gaseous SnF4(NCMe), name: (acetonitrile)tetrafluorotin / G0W0@ωB97X-D3(BJ)//ωB97X-D3(BJ) (remark: not checked against measurements) / electron binding energy of occupied level 8, numbered downward from the highest with degenerate levels taken together 18.5 eV / electron binding energy of occupied level 9, numbered downward from the highest with degenerate levels taken together 19.5 eV / electron binding energy of occupied level 10, numbered downward from the highest with degenerate levels taken together 26.7 eV / electron binding energy of occupied level 11, numbered downward from the highest with degenerate levels taken together 30.9 eV / electron binding energy of occupied level 12, numbered downward from the highest with degenerate levels taken together 35.3 eV / electron binding energy of occupied level 13, numbered downward from the highest with degenerate levels taken together 36.0 eV
cubic gallium(III) arsenide [F-43m], substitutional Se on the As site at the Ga core of the Lomer edge dislocation, Burgers vector 1/2⟨110⟩, line along ⟨110⟩, glide plane (001), core structure: 5/7 ring, one defect per 16.0 Å of line / HSE06 on r2SCAN geometries (remark: the same calculation in r2SCAN missed its lab check in Si; includes the potential of a charged line, which depends on the cell; the crystal between the cell's cores is strongly sheared) / binding energy to the dislocation in charge state +1 (positive = attractive) 0.86 eV
amorphous ternary oxide containing indium and zinc in a mole ratio of 1 to 3, In atom (bonded to 5 O; to 6 O without the defect; 2.58 Å from the defect) at an O vacancy with one H 2.1 Å away (charge -1; as H on metal; the missing O was bonded to 2 In and 2 Zn; the metals nearest to the vacant site are Zn at 1.7 Å, In at 2.0 Å, Zn at 2.3 Å, In at 2.6 Å and Zn at 2.6 Å) / HSE06 on r2SCAN geometries (remark: such values missed their lab check, which had only other elements; a learned potential made the glass; it may ionize in a larger cell; metals trap two of the electrons, and in HSE06 such forms are almost never as stable as charge +1) / nuclear quadrupole interaction constant C_Q(¹¹⁵In) 327 MHz
orthorhombic CaAg2 [Imma], (101) top surface, current in that plane and perpendicular to [11-1], single crystal with fully diffuse surfaces / r2SCAN + a Boltzmann size-effect model (remark: not checked against measurements; its bulk resistivity comes from a calculation that missed its lab check) / ρ(295 K) of a square wire, w = h = 5 nm 46.8 uOhm cm / ρ(295 K) of a square wire, w = h = 10 nm 27.8 uOhm cm / ρ(295 K) of a square wire, w = h = 20 nm 18.1 uOhm cm
zincblende GeSi [F-43m], Ag_Ge defect, ordered model, charge -1, no free-carrier scattering, 1e20 defects/cm³ / r2SCAN + T-matrix and Boltzmann transport (remark: this method missed its lab check on dopants that give free carriers; rough, as its electronic state depends on the k-points; the real, disordered material conducts heat much less well; sensitive to a small gap between the defect's levels) / mean phonon-defect scattering rate at 0.5 THz (force-constant perturbation only) 0.15 ns⁻¹ / mean phonon-defect scattering rate at 1 THz (force-constant perturbation only) 3.3 ns⁻¹ / mean phonon-defect scattering rate at 1.5 THz (force-constant perturbation only) 38 ns⁻¹ / mean phonon-defect scattering rate at 2 THz (force-constant perturbation only) 220 ns⁻¹ / mean phonon-defect scattering rate at 3 THz (force-constant perturbation only) 93 ns⁻¹ / mean phonon-defect scattering rate at 4 THz (force-constant perturbation only) 70 ns⁻¹
As dangling bond (backed by two Ga and one As) with added F near the interface of Al2O3 on As-terminated GaAs(001), 1.2 Å into the GaAs from interface 2, the lower As-terminated (001) face of GaAs against Al2O3 / HSE06 (remark: one site in one model; the site was built around H, so may be tight; a lower structure may be missing; the passivant doesn't stay bonded at the defect; the defect moves or rebonds away from this site; its depth differs with its charge; not checked against measurements) / binding energy relative to an isolated F atom with the Fermi level at midgap of GaAs (positive = bound) 4.22 eV / binding energy with respect to free atomic fluorine for a Fermi level at the GaAs conduction-band edge (positive means favourable) 4.84 eV
SiO2 on 4H-SiC(1-100), interstitial H (charge +1; 2.9 Å into the 4H-SiC from the interface; nearest its centre are H at 0.0 Å, C at 1.1 Å and Si at 1.7 Å) in a stack / PBEsol on HSE06 geometries (remark: atoms' shifts narrowly missed their lab check; one small model of the interface) / defect-induced C 1s core-level binding-energy shift without final-state effects, for an individual atom 1.1 Å from the defect centre 0.72 eV / defect-induced Si 2p core-level binding-energy shift without final-state effects, for an individual atom 1.7 Å from the defect centre 1.38 eV / defect-induced C 1s core-level binding-energy shift without final-state effects, for an individual atom 2.2 Å from the defect centre 0.93 eV / defect-induced initial-state Si 2p binding-energy shift averaged over 2 atoms 2.3 Å from the defect center 0.33 eV / defect-induced Si 2p core-level binding-energy shift without final-state effects, for an individual atom 2.6 Å from the defect centre 0.40 eV / defect-induced chemical shift of the carbon 1s binding energy (initial state, one atom, lower-valued of 2 environments at 2.7 Å from the defect centre) 0.80 eV
amorphous ternary oxide containing gallium and zinc in a mole ratio of 1 to 2, Zn atom (bonded to 4 O; 3.96 Å from the defect) at an O vacancy holding one H (charge -1; as H on metal; the missing O was bonded to 3 Ga; nearest metals Ga at 1.5 Å, Ga at 1.9 Å, Ga at 2.0 Å, Zn at 2.5 Å and Zn at 3.4 Å) / LAK on r2SCAN geometries (remark: such values missed their lab check; a learned potential made the glass; it may ionize in a larger cell; metals trap two of the electrons, and in HSE06 such forms are almost never as stable as charge +1) / ⁶⁷Zn quadrupolar coupling constant C_Q -24.4 MHz